Simulation summary

bare Co(0001) slab, surface Co atom (bonded to 2 H and 9 Co; 0.1 Å above the adsorbate-free surface's top heavy atom) beside reacted AsH3 (split into As (on Co) and 3 × H (on Co)), coverage = 1.19/nm2 by r2SCAN ΔSCF on r2SCAN+rVV10 geometries (remark: its lab check passed, but had no case like this; other products may be lower; about the mean of a spin-split line) -> core-level Co 2p3/2 binding-energy shift (relative to the substrate's own line) -0.01 eV, initial-state part of the Co 2p3/2 shift (relative to the substrate's own line) -0.04 eV, final-state (screening) part of the Co 2p3/2 shift (relative to the substrate's own line) 0.03 eV
adsorbate-free CoSi2(111) cut to expose an intact Si-Co-Si sandwich layer, surface Co atom (bonded to 7 Si, and to S of the adsorbate; 0.2 Å below the adsorbate-free surface's top heavy atom) beside intact adsorbed SOCl2, coverage = 0.91/nm2 by PBEsol ΔSCF on r2SCAN+rVV10 geometries (remark: its lab check passed, but had no case like this; at best metastable, as a reacted form is lower) -> core-level Co 2p3/2 binding-energy shift (relative to the substrate's own line) 0.11 eV